AlF4Ga3S4 (P3m1) by rVV10 → mean electron effective mass 0.28 m_e